Computed values

Compound	Symmetry	Method	Remark	Result	observed
C3H6Se	P21/c	r2SCAN+D3(BJ)	-	volumetric mass density 2.097 g/cc; mean nearest-neighbor separation 1.179 Å; lattice parameter a 7.497 Å; unit cell dimension b 4.844 Å; c-axis lattice parameter 10.82 Å; lattice angle β of the conventional cell 102.6 deg	-
CeK3Sb2S8	P21/c	PBEsol	-	volumetric mass density 3.036 g/cc; mean nearest-neighbor separation 2.571 Å; lattice parameter a 9.725 Å; unit cell dimension b 16.80 Å; c-axis lattice parameter 10.17 Å; lattice angle β of the conventional cell 94.18 deg	-
CuKS	Cmcm	r²SCAN	-	volumetric mass density 3.469 g/cc; mean nearest-neighbor separation 2.623 Å; lattice parameter a 3.961 Å; unit cell dimension b 6.860 Å; c-axis lattice parameter 9.493 Å; K-site bond length averaged over the 2 nearest neighbours 3.295 Å	-
GaBaGeF	P4/nmm	r²SCAN	-	volumetric mass density 5.609 g/cc; mean nearest-neighbor separation 2.633 Å; lattice parameter a 4.257 Å; Ga-site bond length averaged over the 4 nearest neighbours 2.634 Å	-
Nb2Ta6Zr	P-3m1	r²SCAN	-	volumetric mass density 13.56 g/cc; mean nearest-neighbor separation 2.835 Å; lattice parameter a 4.705 Å; c-axis lattice parameter 8.701 Å; Zr-site bond length averaged over the 8 nearest neighbours 2.931 Å	-
Ta2HfS4Te2	P3m1	r2SCAN+D3(BJ)	-	volumetric mass density 7.656 g/cc; mean nearest-neighbor separation 2.622 Å; lattice parameter a 3.366 Å; c-axis lattice parameter 20.42 Å; Hf-site bond length averaged over the 6 nearest neighbours 2.913 Å	-
LuAsO4	I41/amd	HSE06	-	volumetric mass density 6.805 g/cc; mean nearest-neighbor separation 1.786 Å; lattice parameter a 6.999 Å; c-axis lattice parameter 6.254 Å; As-site bond length averaged over the 4 nearest neighbours 1.689 Å	a = 6.949, c = 6.227 Å (zircon)
Sn3AlAg6	Cm	PBEsol	-	volumetric mass density 8.879 g/cc; mean nearest-neighbor separation 2.825 Å; lattice parameter a 14.81 Å; unit cell dimension b 3.090 Å; c-axis lattice parameter 8.546 Å; lattice angle β of the conventional cell 99.80 deg	-
Pd2Co5W	Fmmm	PBEsol	-	volumetric mass density 11.97 g/cc; mean nearest-neighbor separation 2.489 Å; lattice parameter a 5.174 Å; unit cell dimension b 7.062 Å; c-axis lattice parameter 10.50 Å; Co-site bond length averaged over the 12 nearest neighbours 2.563 Å	-
CrPbF6	R-3m	r²SCAN	-	volumetric mass density 6.077 g/cc; mean nearest-neighbor separation 1.937 Å; lattice parameter a 7.156 Å; c-axis lattice parameter 6.898 Å; Cr-site bond length averaged over the 6 nearest neighbours 1.832 Å	-
AlTlIr4Mn2	P4/mmm	PBEsol	not the ground state	volumetric mass density 16.01 g/cc; mean nearest-neighbor separation 2.619 Å; lattice parameter a 4.050 Å; c-axis lattice parameter 7.020 Å; Tl-site bond length averaged over the 8 nearest neighbours 2.815 Å	-
Pt2SnZrS8	C2/m	r²SCAN	-	volumetric mass density 5.418 g/cc; mean nearest-neighbor separation 2.435 Å; lattice parameter a 12.13 Å; unit cell dimension b 7.178 Å; c-axis lattice parameter 7.372 Å; lattice angle β of the conventional cell 125.1 deg	-
LuGe3	Cmcm	r²SCAN	-	volumetric mass density 8.322 g/cc; mean nearest-neighbor separation 2.599 Å; lattice parameter a 3.958 Å; unit cell dimension b 20.51 Å; c-axis lattice parameter 3.862 Å; Lu-site bond length averaged over the 10 nearest neighbours 2.975 Å	-
Ga2SSe2	P-3m1	rev-vdW-DF2	-	volumetric mass density 5.112 g/cc; mean nearest-neighbor separation 2.526 Å; lattice parameter a 3.676 Å; c-axis lattice parameter 9.144 Å; Ga-site bond length averaged over the 6 nearest neighbours 2.593 Å	-
GaV3C	Pm-3m	r²SCAN	-	volumetric mass density 6.184 g/cc; mean nearest-neighbor separation 2.154 Å; lattice parameter a 3.979 Å; V-site bond length averaged over the 2 nearest neighbours 1.989 Å	-
MgCa2GeN	P4/mmm	r²SCAN	-	volumetric mass density 3.216 g/cc; mean nearest-neighbor separation 2.438 Å; lattice parameter a 4.919 Å; c-axis lattice parameter 4.078 Å; Ge-site bond length averaged over the 12 nearest neighbours 3.289 Å	-
Ge2SiC2	C2/m	r²SCAN	-	volumetric mass density 4.785 g/cc; mean nearest-neighbor separation 1.795 Å; lattice parameter a 13.58 Å; unit cell dimension b 2.991 Å; c-axis lattice parameter 7.438 Å; lattice angle β of the conventional cell 114.9 deg	-
Co5Si	P-62m	PBEsol	-	volumetric mass density 8.685 g/cc; mean nearest-neighbor separation 2.433 Å; lattice parameter a 4.241 Å; c-axis lattice parameter 3.962 Å; Co-site bond length averaged over the 12 nearest neighbours 2.441 Å	-
Mn2CP2O2	C2/m	rev-vdW-DF2	-	volumetric mass density 4.078 g/cc; mean nearest-neighbor separation 1.825 Å; lattice parameter a 5.619 Å; unit cell dimension b 3.408 Å; c-axis lattice parameter 9.181 Å; lattice angle β of the conventional cell 90.72 deg	-
Pb3Sr4O10	I4/mmm	HSE06	-	volumetric mass density 7.168 g/cc; mean nearest-neighbor separation 2.239 Å; lattice parameter a 4.230 Å; c-axis lattice parameter 29.32 Å; Pb-site bond length averaged over the 6 nearest neighbours 2.114 Å	-
Sc4ZrCd5	P4/mmm	r²SCAN	-	volumetric mass density 6.357 g/cc; mean nearest-neighbor separation 3.038 Å; lattice parameter a 3.508 Å; c-axis lattice parameter 17.68 Å; Cd-site bond length averaged over the 8 nearest neighbours 3.046 Å	-
KRbCd2Sb2Cl12	C2	r²SCAN	-	volumetric mass density 2.959 g/cc; mean nearest-neighbor separation 2.696 Å; lattice parameter a 15.47 Å; unit cell dimension b 11.97 Å; c-axis lattice parameter 6.884 Å; lattice angle β of the conventional cell 116.3 deg	-
CoAsO4	Pnc2	r2SCAN+rVV10	-	volumetric mass density 6.260 g/cc; lattice parameter a 4.716 Å; unit cell dimension b 4.237 Å; c-axis lattice parameter 5.253 Å; minimum pair distance r_min around Co sites 1.867 Å	-
Ir2MnGa	P4/mmm	PBEsol	-	volumetric mass density 15.56 g/cc; mean nearest-neighbor separation 2.604 Å; lattice parameter a 4.230 Å; c-axis lattice parameter 3.037 Å; Ga-site bond length averaged over the 12 nearest neighbours 2.733 Å	-